## gas-phase abstraction Ru(MeCp)2 + H → Ru(cyclo[C(CH2)CHCHCHCH])(MeCp) + H2
transition-state theory with Eckart tunneling on r2SCAN-D4//ωB97X-D3(BJ) results
remark: not checked against measurements
log10 of the rate constant in cm³ molecule⁻¹ s⁻¹ (100 °C, high-pressure limit): -10.5
log10 of the rate constant in cm³ molecule⁻¹ s⁻¹ (200 °C, high-pressure limit): -10.4
log10 of the rate constant in cm³ molecule⁻¹ s⁻¹ (300 °C, high-pressure limit): -10.3
log10 of the rate constant in cm³ molecule⁻¹ s⁻¹ (400 °C, high-pressure limit): -10.2

## the gas-phase abstraction Cu(iPr-amd) + NH2 → Cu(CH3CH(CH3)NC(CH2)NCH(CH3)CH3) + NH3, iPr-amd: N,N'-diisopropylacetamidinate
transition-state theory with Eckart tunneling on ωB97M-V//ωB97X-D3(BJ) results
remark: not checked against measurements; overstated, as the saddle lies below the reactants; the pair may be trapped as a complex
log10 of the rate constant in cm³ molecule⁻¹ s⁻¹ (100 °C, high-pressure limit): -14.9
log10 of the rate constant in cm³ molecule⁻¹ s⁻¹ (200 °C, high-pressure limit): -14.9
log10 of the rate constant in cm³ molecule⁻¹ s⁻¹ (300 °C, high-pressure limit): -14.8
log10 of the rate constant in cm³ molecule⁻¹ s⁻¹ (400 °C, high-pressure limit): -14.7

## gas-phase protolysis Sc(Me-amd)Cp2 + HI → Sc(Me-amd)CpI + CpH, Me-amd: N,N'-dimethylacetamidinate
transition-state theory with Eckart tunneling on PW6B95-D3(BJ)//ωB97X-D3(BJ) results
remark: the same calculation in ωB97M-V missed its lab check on rates
log10 of the rate constant in cm³ molecule⁻¹ s⁻¹ (100 °C, high-pressure limit): -18.5
log10 of the rate constant in cm³ molecule⁻¹ s⁻¹ (200 °C, high-pressure limit): -17.7
log10 of the rate constant in cm³ molecule⁻¹ s⁻¹ (300 °C, high-pressure limit): -17.1
log10 of the rate constant in cm³ molecule⁻¹ s⁻¹ (400 °C, high-pressure limit): -16.7

## reaction Al(CH$_{3}$)$_{2}$Cl(g) + Si$_{2}$Cl$_{6}$(g) → Al(SiCl$_{3}$)(CH$_{3}$)$_{2}$(g) + SiCl$_{4}$(g)
transition-state theory with Eckart tunneling on ωB97M-V//ωB97X-D3(BJ) results
remark: not checked against measurements
log10 of the rate constant in cm³ molecule⁻¹ s⁻¹ (100 °C, high-pressure limit): -35.3
log10 of the rate constant in cm³ molecule⁻¹ s⁻¹ (200 °C, high-pressure limit): -31.1
log10 of the rate constant in cm³ molecule⁻¹ s⁻¹ (300 °C, high-pressure limit): -28.3
log10 of the rate constant in cm³ molecule⁻¹ s⁻¹ (400 °C, high-pressure limit): -26.3

## gas-phase silylation MoH2(EtCp)2 + SiH4 → MoH(EtCp)2(SiH3) + H2
transition-state theory with Eckart tunneling on PW6B95-D3(BJ)//ωB97X-D3(BJ) results
remark: not checked against measurements
log10 of the rate constant in cm³ molecule⁻¹ s⁻¹ (100 °C, high-pressure limit): -39.6
log10 of the rate constant in cm³ molecule⁻¹ s⁻¹ (200 °C, high-pressure limit): -34.2
log10 of the rate constant in cm³ molecule⁻¹ s⁻¹ (300 °C, high-pressure limit): -30.7
log10 of the rate constant in cm³ molecule⁻¹ s⁻¹ (400 °C, high-pressure limit): -28.2

## Al(CH$_{3}$CH(CH$_{3}$)O)(CH$_{3}$)$_{2}$(g) + CH$_{3}$OH(g) → Al(CH$_{3}$CH(CH$_{3}$)O)(CH$_{3}$O)(CH$_{3}$)(g) + CH$_{4}$(g)
transition-state theory with Eckart tunneling on CCSD(T)//ωB97X-D3(BJ) results
remark: the same calculation in ωB97M-V missed its lab check on rates; overstated, as the saddle lies below the reactants
log10 of the rate constant in cm³ molecule⁻¹ s⁻¹ (100 °C, high-pressure limit): -14.2
log10 of the rate constant in cm³ molecule⁻¹ s⁻¹ (200 °C, high-pressure limit): -14.4
log10 of the rate constant in cm³ molecule⁻¹ s⁻¹ (300 °C, high-pressure limit): -14.5
log10 of the rate constant in cm³ molecule⁻¹ s⁻¹ (400 °C, high-pressure limit): -14.6

## gas-phase ligand exchange NbH3Cp2 + AlCl3 → NbH3CpCl + AlCpCl2
transition-state theory with Eckart tunneling on PW6B95-D3(BJ)//ωB97X-D3(BJ) results
remark: not checked against measurements; the pair may be trapped as a complex
log10 of the rate constant in cm³ molecule⁻¹ s⁻¹ (100 °C, high-pressure limit): -25.4
log10 of the rate constant in cm³ molecule⁻¹ s⁻¹ (200 °C, high-pressure limit): -22.7
log10 of the rate constant in cm³ molecule⁻¹ s⁻¹ (300 °C, high-pressure limit): -21.3
log10 of the rate constant in cm³ molecule⁻¹ s⁻¹ (400 °C, high-pressure limit): -20.3

## gas-phase ligand exchange Rh(EtCp)(cod) + AlCl3 → Rh(cod)Cl + Al(EtCp)Cl2, cod: 1,5-cyclooctadiene
transition-state theory with Eckart tunneling on r2SCAN-D4//ωB97X-D3(BJ) results
remark: not checked against measurements; in ωB97M-V at 300 °C it's limited by the products' separation, so only an upper bound; overstated, as the saddle lies below the reactants
log10 of the rate constant in cm³ molecule⁻¹ s⁻¹ (100 °C, high-pressure limit): -25.2
log10 of the rate constant in cm³ molecule⁻¹ s⁻¹ (200 °C, high-pressure limit): -21.5
log10 of the rate constant in cm³ molecule⁻¹ s⁻¹ (300 °C, high-pressure limit): -19.1
log10 of the rate constant in cm³ molecule⁻¹ s⁻¹ (400 °C, high-pressure limit): -17.4

## gas-phase reaction Nb(N(CH$_{3}$)$_{2}$)5 + CH$_{3}$ → Nb(CH$_{3}$NCH$_{2}$)(N(CH$_{3}$)$_{2}$)4 + CH$_{4}$
transition-state theory with Eckart tunneling on r2SCAN-D4//ωB97X-D3(BJ) results
remark: not checked against measurements
log10 of the rate constant in cm³ molecule⁻¹ s⁻¹ (100 °C, high-pressure limit): -14.7
log10 of the rate constant in cm³ molecule⁻¹ s⁻¹ (200 °C, high-pressure limit): -14.4
log10 of the rate constant in cm³ molecule⁻¹ s⁻¹ (300 °C, high-pressure limit): -14.1
log10 of the rate constant in cm³ molecule⁻¹ s⁻¹ (400 °C, high-pressure limit): -13.9

## protolytic elimination of HCl from Al(CH$_{3}$)$_{2}$Cl + HBr to form Al(CH$_{3}$)$_{2}$Br in the gas phase
transition-state theory with Eckart tunneling on ωB97M-V//ωB97X-D3(BJ) results
remark: this method missed its lab check on rates; overstated, as the saddle lies below the reactants
log10 of the rate constant in cm³ molecule⁻¹ s⁻¹ (100 °C, high-pressure limit): -12.8
log10 of the rate constant in cm³ molecule⁻¹ s⁻¹ (200 °C, high-pressure limit): -12.9
log10 of the rate constant in cm³ molecule⁻¹ s⁻¹ (300 °C, high-pressure limit): -12.9
log10 of the rate constant in cm³ molecule⁻¹ s⁻¹ (400 °C, high-pressure limit): -12.9

## bimolecular gas-phase exchange WBr5 + Al(CH3)3 → W(CH3)Br4 + Al(CH3)2Br
transition-state theory with Eckart tunneling on PBE0-D3(BJ)//ωB97X-D3(BJ) (ωB97X-V for some structures) results
remark: not checked against measurements; part of the path wasn't followed, so the barrier may be higher; overstated, as the saddle lies below the reactants; strong spin-orbit coupling is left out
log10 of the rate constant in cm³ molecule⁻¹ s⁻¹ (100 °C, high-pressure limit): -10.9
log10 of the rate constant in cm³ molecule⁻¹ s⁻¹ (200 °C, high-pressure limit): -11.8
log10 of the rate constant in cm³ molecule⁻¹ s⁻¹ (300 °C, high-pressure limit): -12.4
log10 of the rate constant in cm³ molecule⁻¹ s⁻¹ (400 °C, high-pressure limit): -12.8

## protolytic elimination of HCl from SnCl$_{2}$F$_{2}$ + HF to form SnClF$_{3}$ in the gas phase
transition-state theory with Eckart tunneling on PW6B95-D3(BJ)//ωB97X-D3(BJ) results
remark: the same calculation in ωB97M-V missed its lab check on rates
log10 of the rate constant in cm³ molecule⁻¹ s⁻¹ (100 °C, high-pressure limit): -20.9
log10 of the rate constant in cm³ molecule⁻¹ s⁻¹ (200 °C, high-pressure limit): -19.3
log10 of the rate constant in cm³ molecule⁻¹ s⁻¹ (300 °C, high-pressure limit): -18.2
log10 of the rate constant in cm³ molecule⁻¹ s⁻¹ (400 °C, high-pressure limit): -17.3